{"compound": "Ag2CdSiSe4", "space_group": "I-42m, No. 121", "method": "r2SCAN + spin-orbit coupling", "valence-band spin splitting Δv [meV]": 0.00, "conduction-electron spin splitting [meV]": 0.00, "CB spin-splitting coefficient α [eV Å]": 0.11}
{"compound": "RbKZnPb", "space_group": "Amm2, No. 38", "method": "r2SCAN shifted to the HSE06 gap", "calculated absorption onset relative to the band gap [eV]": 0.38, "direct-transition absorption onset at α = 10 × 10⁴ cm⁻¹ [eV]": 1.50, "α at 589 nm (direct transitions only) [per μm]": 66, "ideal solar conversion efficiency of a 0.5 micron thick PV cell without phonon-assisted absorption [%]": 8.5}
{"compound": "BaPtTe", "space_group": "P-6m2", "method": "r2SCAN+rVV10", "volume per atom [A^3/atom]": 29}
{"compound": "TiNbCu4", "space_group": "Immm, No. 71", "method": "r²SCAN", "hyperbolic window width [eV]": 0.00, "average imaginary part of the interband relative permittivity (800–2500 nm)": 28}
{"compound": "Sr2BiFeO5", "space_group": "Cmc21, No. 36", "method": "r2SCAN+U", "average electron effective mass [mₑ]": 27.00}
{"compound": "Sr3Si2B6O16", "space_group": "P-1", "method": "r²SCAN", "number of 3p electrons per silicon atom in filled states": 0.9, "occupied Si 3p band center relative to the valence band maximum [eV]": -4.93, "number of 2p electrons per boron atom in filled states": 1.1, "occupied B 2p band center relative to the valence band maximum [eV]": -5.25, "number of 2p electrons per oxygen atom in filled states": 5.0, "occupied O 2p band center relative to the valence band maximum [eV]": -2.93}
{"compound": "NbRhCu", "space_group": "I4mm", "method": "r²SCAN", "R(450 nm) [%]": 56, "R(550 nm) [%]": 54, "R(633 nm) [%]": 50, "R(650 nm) [%]": 49}
{"compound": "Na5WO4N", "space_group": "Cmc21", "method": "r²SCAN", "number of 5d electrons per tungsten atom in filled states": 3.3, "occupied W 5d band center relative to the valence band maximum [eV]": -3.44, "number of 2p electrons per oxygen atom in filled states": 5.1, "occupied O 2p band center relative to the valence band maximum [eV]": -1.84, "number of 2p electrons per nitrogen atom in filled states": 4.2, "occupied N 2p band center relative to the valence band maximum [eV]": -1.05}
{"compound": "AgSe3", "space_group": "I4/mmm", "method": "r²SCAN", "optical absorption per unit volume of a small spherical particle in water between 400 and 700 nm [μm²/μm³]": 17, "optical absorption per unit volume of a small spherical particle in water between 700 and 1350 nm [μm²/μm³]": 0.71}
{"compound": "Ta3V3Sb2", "space_group": "R32", "method": "r²SCAN", "Im ε_inter at ħω = 3 eV": 17, "Im ε_inter at ħω = 5 eV": 9.6}
{"compound": "CrNi9In2", "space_group": "P4/mmm, No. 123", "method": "r²SCAN", "real part of the dielectric constant at a wavelength of 633 nm": -16, "ε2 at 633 nm": 25}
{"compound": "Ti2Ta6V", "space_group": "C2/m, No. 12", "method": "r²SCAN", "volume per atom [A^3/atom]": 17}
{"compound": "tetragonal CsAuI3 perovskite", "method": "r2SCAN+rVV10", "pressure coefficient of the band gap dE_g/dP [meV/GPa]": -276, "calculated hydrostatic deformation potential of the gap (dE_g/dlnV) [eV]": 4.51, "calculated derivative of the smallest direct gap with respect to ln V [eV]": 4.27, "bulk modulus under hydrostatic loading [GPa]": 16.3}
{"compound": "MgRu2Al10", "space_group": "Cmcm", "method": "r²SCAN", "ruthenium 4d density of states at the Fermi energy per eV per ruthenium atom": 0.32, "aluminum 3p density of states at the Fermi energy per eV per aluminum atom": 0.19}
{"compound": "K2CePuS4", "space_group": "P2/m", "method": "r2SCAN+rVV10", "spontaneous magnetization [T]": 0.053}
{"compound": "CaIr6Ge3Si", "space_group": "P-6m2, No. 187", "method": "r²SCAN", "average volume of calcium atoms by Bader partitioning [Å³]": 12.3, "average volume of iridium atoms by Bader partitioning [Å³]": 18.4, "average volume of germanium atoms by Bader partitioning [Å³]": 13.2, "average volume of silicon atoms by Bader partitioning [Å³]": 7.1}